Simulation summary

## Ni2In3(0001) slab [P-3m1, trigonal], nonmagnetic calculation
r2SCAN meta-GGA results
work function φ: 4.3 eV

## CsAgZrS3(130) slab [Cmcm, orthorhombic]
r2SCAN+rVV10 results
ionization energy: 4.6 eV

## Y2Zr4C5ClF [R3m, rhombohedral]
r2SCAN+rVV10 results
net magnetization: 0.0 μB per atom

## YSbO3 [R-3]
r2SCAN+rVV10 results
ρ: 4.81 g/cm³
formation energy ΔEcp relative to the most competing phases: 171 meV/atom
cohesive energy of the solid: 5.74 eV/atom

## Pd9S [I4/mmm, tetragonal], nonmagnetic calculation
r2SCAN+rVV10 results
V/N: 15 Å³ per atom

## YIrS3 [Cmcm]
r2SCAN meta-GGA results
net magnetization: 0.0 μB per atom

## C14 PrOs2
r2SCAN+rVV10 results
remark: 4f levels left out
theoretical band gap: 0.0 eV

## Y2HfS5 [Pnma]
an optimally tuned hybrid with spin-orbit coupling results
theoretical band gap: 2.2 eV

## NaAlSiTeSe2S [P1, triclinic]
derived from HSE06, and from the study of doping limits (r2SCAN+rVV10, against HSE06's band edges) results
doping-limit window width: 0.67 eV

## GeW18S35 [P3m1], (11-20) surface
r2SCAN+rVV10 results
surface formation energy: 2.1 J/m^2

## Ba2CuAgAs2 [Pmma]
r2SCAN+rVV10 results
ΔHf: -0.9 eV/atom

## Rh4GaGeAs2 [P1], (1-10) surface
r2SCAN+rVV10 results
surface formation energy: 1.2 J/m^2